When AlGa₂YN₄ (Pm, no. 6) is calculated with GGA-PBEsol, the lowest optical phonon at the zone centre (negative if imaginary) is 117.4 cm⁻¹, the mean electronic relative permittivity is 6.260 and the long-wavelength refractive index (mean over directions) is 2.502.